5-atom W cluster on clean Si(100), p(2×2) asymmetric-dimer reconstruction (lowest-energy structure found, unreacted with the surface) was studied in DFT (PBEsol) (remark: the same calculation in r2SCAN+rVV10 missed its lab check; an atom lies within the surface; a larger cell may hold a lower, longer shape; rests on an intact structure that is metastable against reacting with the surface; a cluster changed between flat and heaped in this method; the flat form isn't level), where its formation energy per atom with respect to bulk metal equals 1.84 eV, its energy released per atom on forming the adsorbed cluster from free gas-phase atoms (positive if exothermic) equals 7.31 eV and its splitting energy into 3-atom + 2-atom adsorbed clusters equals 1.64 eV.
Sc-doped β-Ga$_2$O$_3$ (C2/m, 1.67% of Ga sites substituted, 6.3×10²⁰ cm⁻³) (periodically repeated neutral dopants, site with 6 O neighbors, r2SCAN lattice constants of the pristine host, no SOC) was studied in LAK on r2SCAN geometries (remark: not checked against measurements), where its E$_V$(doped) − E$_V$(undoped) with the host cores aligned equals -0.007 eV, its fraction of spectral weight preserved at the valence band edge equals 99 %, its Sc contribution to the valence band maximum equals 0.1 %, its doping-induced conduction band edge shift (aligned at the host cores) equals 0.057 eV, its spectral weight P$_{Km}$(k) of the conduction band edge state equals 98 % and its CBM weight on Sc equals 0.3 %.
An Y-on-Si substitution in beta-Si$_3$N$_4$ [P6$_3$/m] (charge -2, spin 1/2, about Cs symmetry, nucleus: Y with 5 N at 2.11 to 2.75 Å, part of the defect and with the most spin) was studied in DD-PBE0 on HSE06 geometries (remark: this charge is never the stable one), where its Voronoi atomic spin population ρ equals 0.237 electrons.
Within optB88-vdW//r2SCAN+rVV10, the reaction OH* + OctPO3H2 → C8H18O3P* + H2O (OctPO3H2 = octylphosphonic acid) on a-SiO$_2$ with an OH site density of 4.1 sites/nm² (2.90 nm² surface unit cell) (remark: r2SCAN+rVV10 missed its lab check on barriers; one patch of a glass that a learned potential made; the slab has a lower form) is found to have a barrier height measured from the adsorbed state of 1.12 eV and an apparent barrier (transition state vs. separated reactants) of -0.91 eV.
Magnéli phase Ti$_5$O$_9$ was studied in RPBE//rev-vdW-DF2 (remark: not checked against measurements; its phonons are doubtful; open d shells are described poorly without a U), where its ΔH$_f$(298 K) from Ti(s) and O$_2$(g, 1 bar), harmonic approximation equals -2.784 eV per atom.
the reaction Mo((CH3)3CN)2* → Mo((CH3)3CN)* + (CH3)3CN* on Si-terminated tetragonal MoSi2(112) was studied in rev-vdW-DF2 (remark: this method puts whole depositions too far uphill), where its reaction energy at infinite separation of the adsorbed species equals -0.15 eV.
a self-adatom on bcc W(111) (bulk-truncated surface) was studied in PBEsol + transition-state theory with r2SCAN vibrations (remark: the same calculation in r2SCAN missed its lab check; this ideal face wouldn't be stable in equilibrium), where its log10 of the defect diffusion coefficient in cm²/s at 300 °C equals -24.0, its log10 δD_s (cm³/s) at 100 °C equals -47.1, its log10 δD_s (cm³/s) at 300 °C equals -33.9 and its log10 δD_s (cm³/s) at 400 °C equals -30.3.
Within r2SCAN+rVV10, the reaction [C6H5S]* + Mo(CO)6 → [C6H5S]Mo(CO)5* + CO at a full inhibitor layer of benzenethiol (bound by PhSH + OH* → C6H5S* + H2O; 2.7 per nm²) on amorphous Al2O3 with 7.2 OH per nm² (1.11 nm² cell) (remark: not checked against measurements; from a constrained structure, not a true saddle; one patch of a glass that a learned potential made; the slab has a lower form) is found to have an apparent barrier (transition state vs. separated reactants) of 0.45 eV and a barrier height measured from the adsorbed state of 1.32 eV.